Simulation summary

compound; symmetry; case; functional; remark; result; experimental value
tetragonal tungsten disilicide; I4/mmm; neutral vacancy on the Si sublattice (V_Si), 27-atom cell; DFT-LDA; -; D(E) averaged from about 0.4 eV below to about 0.4 eV above EF 0.331 states/eV per atom; -
cadmium telluride (CdTe); -; Sb dopant on a Te site (Sb_Te), 1 in 16; PET-OMAD-S (machine-learned potential); -; substitutional energy 1.26 eV; -
beta-silicon nitride; -; neutral interstitial Si (Si_i), 28-atom cell; DFT (PBE); -; maximum atomic displacement in the host lattice 0.274 angstrom; -
WC-type vanadium carbide (11-20) surface; -; 8.4 Å film; r2SCAN meta-GGA; doubtful; work function φ 4.17 eV; VC (Fm-3m): work function = 3.85 eV (298 K)
Li2AuGa (110) surface; F-43m; 6.5 Å film; r2SCAN+D3(BJ); doubtful: it includes the strain energy of another functional's geometry; surface energy 1.16 J/m^2; -
BaZn2P2 (101) surface; I4/mmm; 7.6 Å film; revPBE; -; electron affinity 3.70 eV; -
Hf2TaS2Se4; Cm; 2D slab, 2 layers; PBE+D3(BJ); -; work function φ 5.03 eV; -
Ru2GaP (100) surface; P21; 4.7 Å film; DFT (PBE); doubtful: it includes the strain energy of another functional's geometry; surface energy 1.78 J/m^2; -